Computed values

Crystal & Symmetry & System & Method & Result \\
\hline
V$_{2}$AlC MAX phase & P6$_{3}$/mmc & (10$\bar{1}$0) surface plane & RPBE & RPBE adsorption energy of N -1.15 eV; RPBE adsorption energy of O -1.75 eV; ΔE_N* − ΔE_O* (RPBE) 0.60 eV \\
D019 Ti$_{3}$Al & - & (0001) surface plane & r²SCAN & ΔE_CO* (r2SCAN) -3.269 eV \\
Ag2ZnSnTeSe3 & Cm & - & HSE06 with spin-orbit coupling where it matters, at 300 K & hole density-of-states effective mass (HSE06) 0.49 m₀ \\
orthorhombic ZnSiN$_{2}$ & Pna2$_{1}$ & - & derived from HSE06, and from the study of doping limits (r²SCAN, against HSE06's band edges) & doping-limit window width 2.65 eV \\
GdMgIn & P$\bar{6}$2m & (11$\bar{2}$1) surface plane & r²SCAN & γ$_{surf}$ 1.02 J/m² \\
TcFe$_{4}$ & Fmmm & (010) surface plane & r²SCAN & γ$_{surf}$ 2.51 J/m² \\
K2ZnTiO4 & Pca21 & - & the study of doping limits (r²SCAN, against HSE06's band edges) & n-type doping limit (E$_{CBM}$ − E$_{F}$) 1.11 eV \\
Pb$_{2}$SbI & R$\bar{3}$m & (10$\bar{1}$7) surface plane & r²SCAN & γ$_{surf}$ 0.24 J/m² \\